Calculated properties

Task: estimate the r²SCAN+rVV10 result for Cu_3 on bare Si(100)-p(2×2) featuring buckled surface dimers, no passivation (energetically best mounded or standing shape) (remark: may include a change of the surface itself; an atom lies within the surface).
Answer: shortest Cu-Cu distance within the cluster 2.47 Å, shortest distance to a surface Si atom 2.27 Å, net Bader charge on the cluster -0.03 e, net Hirshfeld spin moment on the cluster 0.0 μB and adhesion energy against the free cluster frozen in this shape (positive if bound) 7.30 eV

Task: estimate the r²SCAN+rVV10 result for copper cluster (2 atoms) on SiO2 (α-cristobalite, (101) surface, 4.9 Si-CH3 per nm²) (most stable isomer lying flat on the surface).
Answer: shortest Cu-Cu distance within the cluster 2.19 Å, shortest distance to a surface H atom 1.88 Å, net Bader charge on the cluster 0.04 e, net Hirshfeld spin moment on the cluster 0.0 μB and adhesion energy against the free cluster frozen in this shape (positive if bound) 0.75 eV